HSE06 on r2SCAN geometries gives V at an Si lattice site, negative Frank partial (vacancy type), in elemental silicon [No. 227] (Burgers vector 1/3⟨111⟩, line along ⟨110⟩, fault plane (111), core structure: 5/7 ring, with every atom fourfold, one defect per 15.4 Å of line) (remark: the same calculation in r2SCAN missed its lab check) a defect–dislocation binding energy at midgap EF, q = 0 at the core and q = -1 in the bulk, positive for attraction of 2.00 eV, an Eb to the dislocation (q = 0, Eb > 0 attractive) of 2.34 eV and an Eb to the dislocation (q = -1, Eb > 0 attractive) of 1.68 eV.

HSE06 on r2SCAN geometries predicts that Ni_i at the core of the undissociated screw dislocation in gallium(III) arsenide [No. 216] (Burgers vector 1/2⟨110⟩, line along ⟨110⟩, core structure: glide set, reconstructed with a double period, one defect per 16.0 Å of line) (remark: the same calculation in r2SCAN missed its lab check in Si) has a dislocation binding energy for a Fermi level 0.17 eV above the valence band maximum, positive if attractive of 0.73 eV and a dislocation binding energy for a Fermi level 1.16 eV above the valence band maximum, positive if attractive of 1.16 eV.

HSE06 on r2SCAN geometries predicts that P-core undissociated 60° dislocation with Cu on the In site, in indium(III) phosphide [No. 216] (Burgers vector 1/2⟨110⟩, line along ⟨110⟩, glide plane (111), core structure: glide set, with a 5/7 ring and a single period, one defect per 16.7 Å of line) (remark: the same calculation in r2SCAN missed its lab check in Si; the core shifts or is rebuilt, so it depends on the defects' spacing; includes the potential of a charged line, which depends on the cell) has a binding energy to the dislocation, positive if they attract, Fermi level 63% of the way up the gap, charge +2 at the core and -2 in the bulk of 1.64 eV.

r2SCAN meta-GGA gives P substituting for Si at the C core of the Lomer edge dislocation in carborundum [No. 216] (Burgers vector 1/2⟨110⟩, line along ⟨110⟩, glide plane (001), core structure: 5/7 ring, one defect per 12.3 Å of line) (remark: this method missed its lab check in Si; the crystal between the cell's cores is strongly sheared) an Eb to the dislocation (q = +1, Eb > 0 attractive) of 0.65 eV.

dielectric-dependent r2SCAN hybrid on r2SCAN geometries gives F_N at a perfect a-type screw dislocation in the basal plane in gallium(III) nitride [No. 186] (Burgers vector 1/3⟨11-20⟩, line along ⟨11-20⟩, core structure: shuffle set, in the middle of a six-membered ring, one defect per 12.7 Å of line) (remark: the same calculation in r2SCAN missed its lab check in Si) an Eb to the dislocation (q = +2, Eb > 0 attractive) of 1.52 eV.

r2SCAN on PBEsol geometries predicts that Mn_Nb at the 71° mixed 1/2⟨111⟩ dislocation in niobium metal [No. 229] (b = 1/2⟨111⟩, line direction ⟨111⟩, slip plane (110), defect spacing of 8.5 Å along the line) (remark: this method missed its lab check in other metals) has a defect–dislocation binding energy, positive for attraction of 0.53 eV.

r2SCAN on PBEsol geometries gives W solute substituting for Pt at the 60° dislocation with Burgers vector 1/2⟨110⟩ in platinum [No. 225] (b = 1/2⟨110⟩, line direction ⟨110⟩, slip plane (111), defect spacing of 8.3 Å along the line) (remark: this method missed its lab check in other metals; only the best place tried, as it's hardly bound or is repelled) a defect–dislocation binding energy, positive for attraction of -0.01 eV.

dielectric-dependent r2SCAN hybrid on r2SCAN geometries gives substitutional Ga on the B site at a perfect screw dislocation in boron nitride [No. 216] (b = 1/2⟨110⟩, u = ⟨110⟩, minimum-energy core found, linear defect density of one per 10.2 Å) (remark: the same calculation in r2SCAN missed its lab check in Si) an Eb to the dislocation (q = 0, Eb > 0 attractive) of 1.07 eV.

r2SCAN meta-GGA gives carbon on the arsenic sublattice at the As-core 90° Shockley partial dislocation in aluminium arsenide [No. 216] (Burgers vector 1/6⟨112⟩, line along ⟨110⟩, glide plane (111), core structure: glide set, with the double-period reconstruction, one defect per 16.1 Å of line) (remark: this method missed its lab check in Si; includes the potential of a charged line, which depends on the cell) a dislocation binding energy for a Fermi level 0.78 eV above the valence band maximum, positive if attractive of 0.98 eV and a dislocation binding energy for a Fermi level 1.18 eV above the valence band maximum, positive if attractive of 0.98 eV.

r2SCAN meta-GGA gives Ni_Ga at the P core of the 90° Shockley partial dislocation in gallium(III) phosphide [No. 216] (Burgers vector 1/6⟨112⟩, line along ⟨110⟩, glide plane (111), core structure: glide set, with the double-period reconstruction, one defect per 15.4 Å of line) (remark: this method missed its lab check in Si; includes the potential of a charged line, which depends on the cell) a defect–dislocation binding energy at midgap EF, q = -2 at the core and q = -1 in the bulk, positive for attraction of 1.23 eV, an Eb to the dislocation (q = -1, Eb > 0 attractive) of 1.01 eV and an Eb to the dislocation (q = -2, Eb > 0 attractive) of 1.61 eV.

DFT (PBEsol) predicts that substitutional Ni on the Ta site at the 1/2⟨111⟩ screw dislocation in tantalum metal [No. 229] (b = 1/2⟨111⟩, line direction ⟨111⟩, defect spacing of 8.5 Å along the line) (remark: the same calculation in r2SCAN missed its lab check) has a defect–dislocation binding energy, positive for attraction of 0.15 eV.

HSE06 on r2SCAN geometries gives F_i at the core of the undissociated screw dislocation in germanium [No. 227] (Burgers vector 1/2⟨110⟩, line along ⟨110⟩, core structure: glide set, reconstructed with a double period, one defect per 16.1 Å of line) (remark: the same calculation in r2SCAN missed its lab check in Si; an electronic state is unsure) a binding energy to the dislocation, positive if they attract, Fermi level 48% of the way up the gap, charge +1 at the core and -1 in the bulk of 0.82 eV and an Eb to the dislocation (q = -1, Eb > 0 attractive) of 0.52 eV.